Computed values

We ran r2SCAN on Hf4NbMoC6 [C2/m] (remark: doubtful: the cell and its end members may not have kept one structure) and found that its ΔE_mix vs. P-3m1 Hf2NbC3 and P-3m1 Hf2MoC3 is 2.172 meV per atom.